Simulation summary

ωB97M-V//r2SCAN+rVV10 predicts that the reaction O-H* + HfCp2Me2 → O-Hf(C5H5)2Me* + CH4 (HfCp2Me2 = bis(cyclopentadienyl)dimethylhafnium) at a full inhibitor layer of trimethoxy(propyl)silane (bound by Si(nPr)(OMe)3 + H* → SiC5H13O2* + CH4O; 2.8 per nm²) on amorphous SiO$_2$ with 4.1 OH per 100 Å² of surface (1.45 nm² periodic slab model) (remark: not checked against measurements; from a constrained structure, not a true saddle; one patch of a glass that a learned potential made; the slab has a lower form) has an E$_{TS}$ − E(separated reactants) of 3.55 eV, a transition-state energy relative to the adsorbed state of 4.26 eV and an E$_{TS}$(inhibited) − E$_{TS}$(uninhibited), each at its best site of 4.21 eV.

r2SCAN on r2SCAN+rVV10 geometries predicts that the reaction Al-O + HF → Al-F + H-O of one molecule with one Al-O bond in a-Al$_2$O$_3$ (for cleavage of one 1.85 Å bond selected for a low transition-state energy, where the attacked Al has 5 O neighbors and the departing O has 3 Al neighbors, with angles of 92° and 145° to the bond at that O) (remark: barely checked against measurements; a learned potential made the glass; probably about 0.2 eV too low, to judge by coupled cluster on molecules; the search is unsure in glasses with a metal; the attacked bond doesn't fully break) has a reaction barrier measured from the free molecule and the empty glass of -0.30 eV and an energy barrier relative to the most stable pre-reaction complex at the bond of 0.05 eV.

rev-vdW-DF2//r2SCAN+rVV10 predicts that the reaction HfCp(NMe2)3 → Hf(C5H5)(NMe2)2* + NMe2* (HfCp(NMe2)3 = (cyclopentadienyl)tris(dimethylamido)hafnium) at a full inhibitor layer of butanal (bound by butanal → C4H7O* + ½ H2; 3.8 per nm²), less one molecule per cell, on bare ruthenium(0001) (1.57 nm² periodic slab model) (remark: not checked against measurements; from a constrained structure, not a true saddle; the inhibitors move aside, over an unknown barrier; the top may be a constrained point on the way into the layer) has an E$_{TS}$ − E(separated reactants) of 0.54 eV and an E$_{TS}$(inhibited) − E$_{TS}$(uninhibited), each at its best site of 2.31 eV.

r2SCAN+rVV10 gives the reaction MoCl5 → MoCl4* + Cl* at a full inhibitor layer of (dimethylamino)trimethylsilane (bound by SiMe3(NMe2) → SiC5H14N* + ½ H2; 2.0 per nm²) on bare molybdenum(110) (1.54 nm² periodic slab model) (remark: not checked against measurements; from a constrained structure, not a true saddle; the inhibitors move aside, over an unknown barrier) an E$_{TS}$ − E(separated reactants) of -6.25 eV.

rev-vdW-DF2 on r2SCAN+rVV10 geometries gives the reaction Si-CH3 + H2 → Si-H + CH4 of one molecule with one Si-CH3 bond in amorphous Si$_{36}$N$_{22}$C$_{28}$H$_{54}$ (SiCN:H, [H] = 39 at.%) (scission of one 1.87 Å bond chosen for its low-lying transition state, with 2 N and 2 C around the attacked silicon and 3 H and 1 Si around the leaving carbon, whose other bonds lie 109°, 110° and 114° from it) (remark: barely checked against measurements; the glass is a bond-switching model; other bonds change too; probably about 0.2 eV too low, to judge by coupled cluster on molecules) a reaction barrier measured from the free molecule and the empty glass of 2.50 eV and an energy barrier relative to the most stable pre-reaction complex at the bond of 2.60 eV.

optB88-vdW//r2SCAN+rVV10 gives the reaction O-[C3H9Si]* + HfCl4 → O-HfCl3* + [C3H9Si]Cl at a full inhibitor layer of (dimethylamino)trimethylsilane (bound by SiMe3(NMe2) + H* → SiC3H9* + C2H7N; 2.0 per nm²) on β-Si3N4(0001) with 6.0 OH and 6.0 NH per nm² (1.50 nm² cell) (remark: not checked against measurements; the slab has a lower form) an E$_{TS}$ − E(separated reactants) of 1.50 eV, a transition-state energy relative to the adsorbed state of 1.94 eV, a reaction energy from the separated reactants to the adsorbed products of 0.39 eV and a reaction energy from the separated reactants to the separated products of 0.74 eV.

optB88-vdW//r2SCAN+rVV10 gives the reaction [C4H9S]* + AlMe3 → Me* + [C4H9S]AlMe2 (AlMe3 = trimethylaluminium) at a full inhibitor layer of butanethiol (bound by BuSH → C4H9S* + ½ H2; 6.1 per nm²) on bare copper(111) (1.48 nm² periodic slab model) (remark: not checked against measurements; a higher saddle may lie on the way; from a constrained structure, not a true saddle) an E$_{TS}$ − E(separated reactants) of 2.44 eV and a transition-state energy relative to the adsorbed state of 2.90 eV.

HSE06-D3(BJ)//r2SCAN+rVV10 predicts that the reaction Cl* + Si2H6 → SiH3* + SiH3Cl on Cl-covered Si$_{0.5}$Ge$_{0.5}$(100)-(2×1) in which both atoms of every dimer carry one Cl each (1.22 nm² periodic slab model) (remark: r2SCAN+rVV10 missed its lab check on barriers; one random arrangement of the alloy) has an E$_{TS}$ − E(separated reactants) of 1.50 eV.

PBE0-D3(BJ) on r2SCAN+rVV10 geometries gives the reaction Hf-O + H2 → Hf-H + H-O of one molecule with one Hf-O bond in a-HfO$_2$ (scission of a representative 2.2 Å bond, with 8 O around the attacked hafnium and 3 Hf around the leaving oxygen, whose other bonds lie 103° and 144° from it) (remark: barely checked against measurements; a learned potential made the glass; other bonds change too; probably about 0.2 eV too low, to judge by coupled cluster on molecules; the search is unsure in glasses with a metal; the attacked bond doesn't fully break; a higher saddle may lie on the way) a reaction barrier measured from the free molecule and the empty glass of 2.50 eV.

r2SCAN+rVV10 gives the reaction O-H* + Mo(cht)(CO)3 → O-Mo(CO)3(cht·H)* (Mo(cht)(CO)3 = tricarbonyl(cycloheptatriene)molybdenum) on Mo native oxide, modeled as a-MoO$_3$ with 4.1 OH/nm² (1.46 nm² periodic slab model) (remark: this method missed its lab check on barriers; its electronic state is in doubt; one patch of a glass that a learned potential made) an E$_{TS}$ − E(separated reactants) of 0.89 eV.

PBE0-D3(BJ) on r2SCAN+rVV10 geometries predicts that the reaction Si-O + NH3 → Si-NH2 + H-O of one molecule with one Si-O bond in a-MgSiO$_3$ (lowest located in a site search for this bond type) (remark: barely checked against measurements; a learned potential made the glass; probably about 0.2 eV too low, to judge by coupled cluster on molecules; the search is unsure in glasses with a metal; the attacked bond doesn't fully break; a higher saddle may lie on the way) has a reaction barrier measured from the free molecule and the empty glass of 0.23 eV.

r2SCAN+rVV10 gives the reaction Ru(EtCp)2 → C14H17Ru* + H* (by C-H scission, and then H2O leaves to the gas; Ru(EtCp)2 = bis(ethylcyclopentadienyl)ruthenium) at a full inhibitor layer of acetylacetone (enol) (bound by Hacac + OH* → C5H7O2* + H2O; 2.8 per nm²), less one molecule per cell, on Cu$_2$O(100) with 5.6 bridging OH/nm² (model of native copper oxide) (1.43 nm² periodic slab model) (remark: not checked against measurements) an E$_{TS}$ − E(separated reactants) of 0.65 eV, a transition-state energy relative to the adsorbed state of 1.57 eV, an E$_{TS}$(inhibited) − E$_{TS}$(uninhibited), each at its best site of 0.13 eV, a reaction energy from the separated reactants to the adsorbed products of -0.51 eV and a reaction energy from the separated reactants to the separated products of -0.14 eV.

r2SCAN+rVV10 gives the reaction Mo(NtBu)2(NMe2)2 → Mo(NtBu)2(NMe2)* + NMe2* (Mo(NtBu)2(NMe2)2 = bis(tert-butylimido)bis(dimethylamido)molybdenum) at a full inhibitor layer of (dimethylamino)trimethylsilane (bound by SiMe3(NMe2) → SiC5H14N* + ½ H2; 2.0 per nm²) on bare tungsten(110) (1.48 nm² periodic slab model) (remark: not checked against measurements; an unconfirmed saddle; the inhibitors move aside, over an unknown barrier) an E$_{TS}$ − E(separated reactants) of 1.94 eV, a transition-state energy relative to the adsorbed state of 2.64 eV and an E$_{TS}$(inhibited) − E$_{TS}$(uninhibited), each at its best site of 7.38 eV.

PBE0-D3(BJ) on r2SCAN+rVV10 geometries gives the reaction Si-N + NH3 → Si-NH2 + H-N of one molecule with one Si-N bond in Si-rich a-SiN:H with 13 at.% H (Si$_{52}$N$_{56}$H$_{16}$ model) (lowest located in a site search for this bond type) (remark: barely checked against measurements; the glass is a bond-switching model; probably about 0.2 eV too low, to judge by coupled cluster on molecules) a reaction barrier measured from the free molecule and the empty glass of -0.05 eV.

r2SCAN+rVV10 predicts that the reaction [C2H5O]* + Hf(NMe2)4 → NMe2* + [C2H5O]Hf(NMe2)3 (Hf(NMe2)4 = tetrakis(dimethylamido)hafnium) at a full inhibitor layer of ethanol (bound by EtOH → C2H5O* + ½ H2; 5.4 per nm²) on bare cobalt(0001) (1.47 nm² periodic slab model) (remark: not checked against measurements; an unconfirmed saddle) has an E$_{TS}$ − E(separated reactants) of 1.31 eV and a transition-state energy relative to the adsorbed state of 1.98 eV.

rev-vdW-DF2//r2SCAN+rVV10 predicts that the etch step (*NH)2(*O)Si(OH) + HCl(g) → (*NH)(*O)SiCl(OH) + *NH2 (HCl breaking the Si-N back bond) on amorphous Si$_2$N$_2$O with surface concentrations [NH$_2$] = 1.7 nm⁻², [OH] = 3.4 nm⁻² and [NH] = 3.4 nm⁻² (at the Si atom initially bonded to two O (1.62, 1.66 Å) and two N (1.70, 1.73 Å), 1.73 Å bond cleaved, 1.18 nm² surface cell) (remark: r2SCAN+rVV10 missed its lab check on barriers; a higher saddle may lie on the way; its edge-sharing tetrahedra may be unusually reactive; one patch of a glass that a learned potential made; one site of one small amorphous model; the saddle covers only a later part of the step; the surface is metastable, as it has a lower form) has a relative TS energy (separated reactants = 0) of 0.04 eV.